First-principles data

1. monoclinic NaOH, biaxial ε_∥ = +2%, (001) plane: GGA-PBE (remark: doubtful) directional harmonic mean hole mass ⟨1/m_h*⟩⁻¹ 1.424 m_0
2. ScNbO4 (scandium niobium oxide) [P-4m2, #115], in the YNbO4 lattice: mBJ (remark: doubtful) directional harmonic mean hole mass ⟨1/m_h*⟩⁻¹ 2.132 m_0
3. CaSO4 [F-43m, #216], +1% strain applied along the [111] axis: PBEsol+D3(BJ) (remark: doubtful) directional harmonic mean hole mass ⟨1/m_h*⟩⁻¹ 3.528 m_0
4. Mg5ZnO6 (magnesium zinc oxide) [Cmmm, #65]: GGA-PBEsol directional harmonic mean hole mass ⟨1/m_h*⟩⁻¹ 0.824 m_0